r2SCAN predicts that Zr4InSbN2 (space group P-6m2, no. 187) has an elastic constant (C11) of 193 GPa, an elastic constant (C12) of 103 GPa, an elastic constant (C13) of 114 GPa, an elastic constant (C33) of 242 GPa and an elastic constant (C44) of 94.2 GPa. r2SCAN+rVV10 gives Ba2SeS6 (space group P-1, no. 2) an elastic constant (C44) of 12.9 GPa, an elastic constant (C55) of 12.7 GPa, an elastic constant (C66) of 10.8 GPa, an elastic constant (C14) of 0.1 GPa, an elastic constant (C15) of 2.2 GPa and an elastic constant (C16) of 1.9 GPa. r2SCAN gives HfTiC (hafnium titanium carbide) (space group C2/m, no. 12) an elastic constant (C44) of 124 GPa, an elastic constant (C55) of 43.3 GPa, an elastic constant (C66) of 26.1 GPa, an elastic constant (C15) of -9.3 GPa, an elastic constant (C25) of 29.7 GPa and an elastic constant (C35) of -39.7 GPa. r2SCAN predicts that YbPdGa intermetallic (space group Pnma, no. 62) has an elastic constant (C11) of 109 GPa, an elastic constant (C12) of 62.5 GPa, an elastic constant (C13) of 64.7 GPa, an elastic constant (C22) of 129 GPa, an elastic constant (C23) of 94.8 GPa and an elastic constant (C33) of 128 GPa.